Calculated properties

ScNbO4 (scandium orthoniobate) (space group C2/m) / mBEEF (remark: doubtful: it includes the strain energy of another functional's geometry) / energy difference ΔE with respect to the P2/c phase -3.07 meV per atom